Crystal  Case  Method  Remark  Initial-state contribution to the O 1s binding energy shift from the average over O atoms in the defect-free film [eV]  ΔEB(O 1s, initial state) with respect to the same site in the defect-free cell [eV]
amorphous In-Ga-Zn oxide (In:Ga:Zn = 3:1:2)  O atom (bonded to 2 In and 1 Ga; 2.60 Å from the defect) at an O vacancy holding one H (charge -1; as H on metal; the missing O was bonded to 3 In and 1 Zn; nearest metals In at 1.7 Å, In at 2.1 Å, In at 2.5 Å, In at 2.7 Å and Zn at 3.7 Å)  r2SCAN meta-GGA  not checked against measurements; a learned potential made the glass; it may ionize in a larger cell; metals trap two of the electrons, and in HSE06 such forms are almost never as stable as charge +1; without the cell's charged background, about 0.2 eV higher per unit of positive charge; with the core hole its sign may differ  -0.49  0.11
amorphous InGaZnO4 of low density (4.75 g/cm³)  O atom (bonded to 1 In and 2 Ga; 2.99 Å from the defect) at an O vacancy holding one H (charge -1; as H on metal; the missing O was bonded to 1 In, 1 Ga and 1 Zn; nearest metals In at 2.0 Å, Zn at 2.0 Å, Ga at 2.0 Å, Ga at 3.0 Å and Zn at 3.7 Å)  r2SCAN meta-GGA  not checked against measurements; a learned potential made the glass; it may ionize in a larger cell; metals trap two of the electrons, and in HSE06 such forms are almost never as stable as charge +1; without the cell's charged background, about 0.2 eV higher per unit of positive charge; with the core hole its sign may differ  0.03  -0.07
amorphous Ga-Zn mixed oxide with a molar Ga-to-Zn ratio of 2:1  O atom (bonded to 2 Ga and 1 Zn; 2.47 Å from the defect) at an O vacancy holding two H (charge +2; as one H on metal and a hydroxyl; the missing O was bonded to 3 Ga; nearest metals Ga at 1.6 Å, Ga at 2.0 Å, Ga at 2.7 Å, Ga at 3.4 Å and Ga at 3.4 Å)  r2SCAN meta-GGA  not checked against measurements; a learned potential made the glass; includes a lasting rearrangement of the glass; without the cell's charged background, about 0.2 eV higher per unit of positive charge; with the core hole its sign may differ  0.34  0.14
non-crystalline In–Ga–Zn oxide with [In]:[Ga]:[Zn] = 2:1:1  O atom (bonded to 1 In, 1 Ga and 2 Zn; 3.34 Å from the defect) at an O vacancy holding one H (charge +1; as H on metal; the missing O was bonded to 3 In and 1 Zn; nearest metals Zn at 1.9 Å, In at 2.2 Å, In at 2.4 Å, In at 2.6 Å and In at 3.5 Å)  r2SCAN meta-GGA  not checked against measurements; a learned potential made the glass; without the cell's charged background, about 0.2 eV higher per unit of positive charge; with the core hole its sign may differ  0.37  0.03
amorphous In-Ga-Zn oxide (In:Ga:Zn = 2:2:1)  O atom (bonded to 1 In, 1 Ga and 2 Zn; 3.65 Å from the defect) at interstitial H (charge +1; as a hydroxyl; nearest metals Zn at 2.5 Å, Zn at 2.7 Å, Ga at 2.8 Å, In at 2.8 Å and In at 2.9 Å)  r2SCAN meta-GGA  not checked against measurements; a learned potential made the glass; without the cell's charged background, about 0.2 eV higher per unit of positive charge; with the core hole its sign may differ  0.18  0.06
amorphous In-Ga-Zn oxide (In:Ga:Zn = 2:1:2)  O atom (bonded to 3 In and 1 Ga; 3.79 Å from the defect) at interstitial H (charge -1; as a hydroxyl; nearest metals Ga at 2.3 Å, In at 2.4 Å, Zn at 2.7 Å, In at 2.7 Å and Zn at 2.8 Å)  r2SCAN meta-GGA  not checked against measurements; a learned potential made the glass; it may ionize in a larger cell; metals trap two of the electrons, and in HSE06 such forms are almost never as stable as charge +1; without the cell's charged background, about 0.2 eV higher per unit of positive charge; with the core hole its sign may differ  0.01  -0.15
amorphous In-Zn mixed oxide with a molar In-to-Zn ratio of 1:5  O atom (bonded to 4 Zn; 3.74 Å from the defect) at interstitial H (charge -1; as a hydroxyl; nearest metals Zn at 2.3 Å, Zn at 2.3 Å, In at 2.5 Å, Zn at 2.6 Å and Zn at 2.6 Å)  r2SCAN meta-GGA  not checked against measurements; a learned potential made the glass; it may ionize in a larger cell; metals trap two of the electrons, and in HSE06 such forms are almost never as stable as charge +1; includes a lasting rearrangement of the glass; without the cell's charged background, about 0.2 eV higher per unit of positive charge; with the core hole its sign may differ  -0.01  -0.02
non-crystalline In–Ga–Zn oxide with [In]:[Ga]:[Zn] = 10:1:1  O atom (bonded to 4 In; 3.00 Å from the defect) at an O vacancy holding one H (charge +1; as H on metal; the missing O was bonded to 3 In; nearest metals In at 1.9 Å, In at 2.2 Å, In at 2.8 Å, In at 3.3 Å and In at 3.6 Å)  r2SCAN meta-GGA  not checked against measurements; a learned potential made the glass; without the cell's charged background, about 0.2 eV higher per unit of positive charge; with the core hole its sign may differ  0.41  0.35
amorphous In-Ga-Zn oxide (In:Ga:Zn = 1:4:1)  O atom (bonded to 1 In and 3 Ga; 2.84 Å from the defect) at an O vacancy (charge 0; the missing O was bonded to 3 Ga; nearest metals Ga at 1.6 Å, Ga at 1.7 Å, Ga at 2.4 Å, Ga at 2.8 Å and Ga at 3.2 Å)  r2SCAN meta-GGA  not checked against measurements; a learned potential made the glass; with the core hole its sign may differ  0.49  -0.02
amorphous In-Ga-Zn oxide (In:Ga:Zn = 4:2:3)  O atom (bonded to 1 In and 3 Zn; 3.15 Å from the defect) at interstitial H (charge +1; as a hydroxyl; nearest metals Ga at 2.3 Å, Zn at 2.4 Å, Ga at 2.8 Å, In at 3.1 Å and Zn at 3.2 Å)  r2SCAN meta-GGA  not checked against measurements; a learned potential made the glass; without the cell's charged background, about 0.2 eV higher per unit of positive charge; with the core hole its sign may differ  -0.11  -0.07
Ga₂O₃ with an amorphous structure  O atom (bonded to 3 Ga; 3.01 Å from the defect) at interstitial H (charge +1; as a hydroxyl; nearest metals Ga at 2.4 Å, Ga at 2.5 Å, Ga at 2.5 Å, Ga at 2.7 Å and Ga at 2.8 Å)  r2SCAN meta-GGA  not checked against measurements; a learned potential made the glass; without the cell's charged background, about 0.2 eV higher per unit of positive charge; with the core hole its sign may differ  -0.36  0.05
amorphous In-Ga mixed oxide with a molar In-to-Ga ratio of 1:2  O atom (bonded to 3 Ga; 2.57 Å from the defect) at an O vacancy (charge 0; the missing O was bonded to 4 Ga; nearest metals Ga at 1.8 Å, Ga at 2.1 Å, Ga at 2.3 Å, Ga at 2.3 Å and Ga at 3.2 Å)  r2SCAN meta-GGA  not checked against measurements; a learned potential made the glass; with the core hole its sign may differ  -0.08  0.56